Calculated properties

The band of the bend of OH bonded to Si (one mode per cell) at the reacting site after the step O-HfCl3* + H2S → O-HfCl2(SH)* + HCl (earlier: HfCl4 binds at O-H and loses Cl as HCl) on α-cristobalite SiO2(101) with 4.9 single silanols per nm² (1.6 nm² cell) was studied in r²SCAN+rVV10 (remark: such values missed their lab check in r2SCAN+rVV10; the product may have lower forms), where its harmonic wavenumber equals 1015 cm-1.
Within r²SCAN+rVV10, the band of the bend of SiH bonded to two Cl and Ge (the higher in wavenumber of 2 such; one mode per cell) at the reacting site after the step SiH2Cl2(g) → SiHCl2* + H* (at neighbouring atoms of two dimers in one row (bare Ge and bare Ge)) on clean Si(001)-2×1 (2.4 nm² cell) (remark: the product may have lower forms) is found to have a harmonic wavenumber of 776 cm-1.